Calculated properties

Crystal  Symmetry  Case  Theory  Remark  Result
wurtzite AlN  P63mc  interstitial Co, charge +1, 2 unpaired electrons  r²SCAN  -  distance from Co to Al (the 4th to 6th nearest Al) 2.44 Å; stretching force constant between Co and Al (the 4th to 6th nearest Al) 3.6 eV/Å²
zincite (zinc(II) oxide)  -  Rh substituting for Zn, charge +1, spin 1, about C3v symmetry, nucleus: Rh with 5 O at 2.04 to 2.08 Å, part of the defect and with the most spin  HSE06  transition-metal guests' couplings missed their lab check; the orbital term is left out, and may be large  isotropic ¹⁰³Rh hyperfine coupling a 55.0 MHz; axial ¹⁰³Rh hyperfine coupling b (A∥ = a + 2b) 24.9 MHz
ferroelectric t-PbTiO3(001) (P4mm) between (001)-oriented chromium plates with no voltage across them  -  16 cation planes thick, ending in TiO2 below and PbO above, bcc Cr strained to fit the film, abrupt single-domain model, at the top electrode  LDA on r2SCAN+rVV10 geometries  the same calculation in r2SCAN+rVV10 missed its lab check; carriers spilled into the film in r2SCAN+rVV10, so barriers and fields reflect a pinned band edge, not the interface; sensitive to the k-mesh; includes any change in the interface's bonding  change in the electron barrier on polarization switching (pointing away from the electrode minus toward it) 0.02 eV
beta-silicon nitride  P6_3/m  C–Ge complex (C_{Si}–Ge_{Si}), charge -1, spin 1/2, about C1 symmetry, nucleus: N with 2 Si at 1.63 Å, 2.45 Å from the atom with the most spin  HSE06  -  principal ¹⁴N hyperfine value (smallest in size) 16.2 MHz; principal ¹⁴N hyperfine value (middle in size) 16.3 MHz; principal ¹⁴N hyperfine value (largest in size) 20.5 MHz; core-polarization part of the isotropic ¹⁴N hyperfine coupling -0.86 MHz
Hf0.5Zr0.5O2/SiO2/Si(001)  -  O atom (bonded to 3 Si at 1.77 to 1.82 Å; 4.4 Å from the defect's centre; at the Si/SiO2 interface at the channel's lower face) at an O vacancy (charge +2; 2.3 Å into the amorphous SiO2 from the SiO2/Hf0.5Zr0.5O2 interface nearest the channel's lower face) in a stack  HSE06  one small model of the interface; includes a wider rearrangement of the stack; atoms move off their sites  intrinsic-atomic-orbital (IAO) charge of O (ground state) -0.84 e
reaction RuCp2* → Ru(Cp)* + (Cp)* on Ru(10-15) precovered with 8.9 CO per nm²  -  1.69 nm² cell  rev-vdW-DF2  this method missed its lab check on clean surfaces' barriers; the saddle has no imaginary mode on a rigid slab; any barrier to entering the layer is left out  energy of the transition state relative to the gas-phase reactant -0.73 eV
hexagonal silicon carbide  P6_3mc  PKA on the Si sublattice, 4H polytype, on one of the polytype's inequivalent sites, bonded to 4 C, 192-atom cell at 0 K, kicked about 3° off [000-1], 68° from pointing at a bonded neighbour, on a line that passes 0.2 Å from the C atom 3.1 Å ahead, one trajectory after a recoil of 42.8 eV  RPBE on r2SCAN geometries  not checked against measurements  potential energy over the perfect crystal's (at the trajectory's highest frame) 29.55 eV
corundum (aluminum oxide)  -  Ca–Cu complex (Ca_{Al}–Cu_{i}), charge +2, spin 1, about C1 symmetry, nucleus: Cu with 6 O at 1.87 to 1.92 Å and 1 Al at 2.27 Å, part of the defect and with the most spin  HSE06  transition-metal guests' couplings missed their lab check; the orbital term is left out, and may be large  axial ⁶³Cu hyperfine coupling b (A∥ = a + 2b) -9.16 MHz
a-SiO2 surface at a coverage of 4.1 OH/nm²  -  those unreacted O-H bonds that were held in place (3 per cell) around the step O-SiHCl2* + H2O → O-SiHCl(OH)* + HCl (earlier: SiHCl3 binds at O-H and loses Cl as HCl), 1.5 nm² cell  finite-field PBEsol  not checked against measurements; one small patch, and a learned potential made the glass; each bond is taken as a local mode  summed infrared intensity of their stretches (before the step, field normal to the surface) 58 km/mol
layer of SiO2 on top of Si3N4  -  Si atom (bonded to 3 O at 1.61 to 1.65 Å and 1 Si at 2.43 Å; 1.3 Å from the defect's centre; 5.3 Å into the amorphous SiO2 from the other interface) at an O vacancy (charge 0; 5.2 Å into the amorphous SiO2 from the interface) in a stack  PBEsol ΔSCF on HSE06 geometries  atoms' shifts narrowly missed their lab check; one small model of the interface; the frozen core made Si's shifts 12% too large in test molecules; includes this model's interface dipole  core-level Si 2p binding-energy shift (relative to the mean line inside the amorphous Si3N4 without the defect) 0.87 eV; initial-state part of the Si 2p shift (relative to the mean line inside the amorphous Si3N4 without the defect) 0.29 eV; final-state (screening) part of the Si 2p shift (relative to the mean line inside the amorphous Si3N4 without the defect) 0.58 eV
gaseous LaH(OiPr)2  -  name: hydridodiisopropoxolanthanum  r2SCAN-D4//ωB97X-D3(BJ)  not checked against measurements  vertical ionization energy 7.62 eV; adiabatic ionization energy (the cation is rearranged) 6.60 eV; vertical electron affinity 0.55 eV; adiabatic electron affinity 0.61 eV; anion vertical detachment energy 0.70 eV
C-type lanthana  -  Au interstitial defect  r2SCAN with HSE06 band edges  a lower state may be missing; the carriers may be the host's own; such peaks were too low in GaN  emission peak if radiative (electron capture at charge +3) 1.99 eV
amorphous In-Ga-Zn oxide (In:Ga:Zn = 1:2:1)  -  O atom (bonded to 1 In, 1 Ga and 1 Zn; 3.92 Å from the defect) at an O vacancy holding two H (charge 0; as two H on metals; the missing O was bonded to 2 In, 1 Ga and 1 Zn; nearest metals Zn at 2.1 Å, In at 2.2 Å, Ga at 2.3 Å, In at 2.4 Å and In at 3.3 Å)  HSE06 on r2SCAN geometries  such values missed their lab check; a learned potential made the glass  quadrupole coupling C_Q of ¹⁷O 3.94 MHz
SiH2(NEt2)2 adsorbed on bare GaN(10-10)  -  coverage 0.55 per nm², intact  r2SCAN+rVV10  partly dissociated, with a bond stretched by over 18%  deformation energy of the surface 0.96 eV; deformation energy of the adsorbate 4.70 eV; interaction energy of the deformed adsorbate and surface -9.50 eV; nonlocal dispersion term of the adsorption energy -0.89 eV
monoclinic HfO2(010) between Pt(111) electrodes  -  Pt atom (bonded to 1 O at 2.00 Å and 9 Pt at 2.70 to 2.96 Å; bonded to the added O; in the electrode's outer plane) at interstitial O (1.9 Å into the monoclinic HfO2(010) from the electrode's outer plane) in a stack  PBEsol ΔSCF on r2SCAN geometries  atoms' shifts narrowly missed their lab check; one small model of the interface  core-level Pt 4f binding-energy shift (relative to the mean line inside the electrode without the defect) 0.42 eV; initial-state part of the Pt 4f shift (relative to the mean line inside the electrode without the defect) 0.28 eV; final-state (screening) part of the Pt 4f shift (relative to the mean line inside the electrode without the defect) 0.14 eV
nitrogen dangling bond with three Ga neighbours plus an added F atom, near the interface of an Al2SiO5 on GaN(0001) stack  -  1.2 Å into the GaN from interface 2, the N face, (000-1), of GaN against Al2SiO5  HSE06  one site in one model; the site was built around H, so may be tight; a lower structure may be missing; the passivant doesn't stay bonded at the defect; the defect moves or rebonds away from this site; its depth differs with its charge; not checked against measurements  binding energy (positive if bound) relative to interstitial F 5.1 Å into the GaN (Fermi level at mid-gap of GaN) 2.97 eV; binding energy (positive if bound) relative to interstitial F 5.1 Å into the GaN (Fermi level at the CBM of GaN) 2.46 eV